Calculated properties

| compound | space group | system | theory | remark | result | experiment |
|---|---|---|---|---|---|---|
| orthorhombic Sn<sub>2</sub>CGe | Pmn2<sub>1</sub>, No. 31 | - | LDA | - | density of states within about 0.2 eV of the Fermi level 0.087 states/eV per atom | - |
| Hf2ZrNbO8 | Cmmm | - | r2SCAN | doubtful | density of states within about 0.4 eV of the Fermi level 0.326 states/eV per atom | - |
| orthorhombic NaTiMn<sub>2</sub>F<sub>10</sub> | Fdd2, No. 43 | - | PBE+U | - | largest spin moment on one atom 4.310 μB | - |
| tetragonal HgSnSTe | P4/mmm, No. 123 | - | PBEsol | - | density of states within about 0.2 eV of the Fermi level 0.375 states/eV per atom; mean Fermi velocity 7.046 10⁵ m/s | - |
| rhombohedral HfSn<sub>3</sub>Te<sub>8</sub> | R-3m, No. 166 | - | WC | - | density of states within about 0.4 eV of the Fermi level 0.610 states/eV per atom | - |
| rhombohedral CoAuC<sub>4</sub> | R-3m, No. 166 | - | r2SCAN | - | computed band gap 0.00 eV | - |
| trigonal Cd<sub>3</sub>Be<sub>3</sub>S<sub>5</sub>Se | P3m1, No. 156 | -1% uniaxial strain along [0001] | PBEsol | - | hole mass (harmonic mean over directions) 0.555 m_e; energy relative to the unstrained cell 0.863 meV/atom; uniaxial stress, positive in tension -1.282 GPa | - |
| tetragonal LaOCl | - | +1.5% biaxial strain in the (100) plane | LAK | - | computed band gap 4.73 eV | - |
| cubic GaN | - | - | GFN1-xTB (tight binding) | - | bulk modulus 97 GPa | GaN (wurtzite, P63mc): bulk modulus 207 GPa (single crystal, X-ray diffraction) |
| tetragonal Ti<sub>2</sub>Ir<sub>3</sub>Pt<sub>3</sub>B<sub>2</sub> | P4mm, No. 99 | at 12 GPa | PBE | - | computed band gap 0.00 eV | - |
| monoclinic WMo<sub>7</sub> | P2/m, No. 10 | +3.6% shear strain between [001] and [010] | RPBE | - | density of states within about 0.2 eV of the Fermi level 0.626 states/eV per atom | - |
| monoclinic WO<sub>2</sub> | P2<sub>1</sub>/c, No. 14 | - | r2SCAN | - | density of states within about 0.4 eV of the Fermi level 0.149 states/eV per atom | - |
| triclinic Li<sub>2</sub>BiAsF<sub>12</sub> | P-1, No. 2 | +1.6% biaxial strain in the (001) plane, other dimensions held | PBE | - | energy relative to the unstrained cell 0.800 meV/atom; mean in-plane stress, positive in tension 0.543 GPa | - |
| Ti4CN3 | Pmmm | - | PBEsol | - | lowest optical phonon at the zone centre (negative if imaginary) 150.2 cm⁻¹ | - |
| rhombohedral LaScB<sub>2</sub>O<sub>6</sub> | R-3, No. 148 | -0.75% uniaxial strain along [11-20] | PBEsol | doubtful | mean electron mass 2.88 electron masses | - |
| tetragonal ScNbO<sub>4</sub> | P-4m2, No. 115 | - | rSCAN | - | hole mass (harmonic mean over directions) 1.267 m_e | - |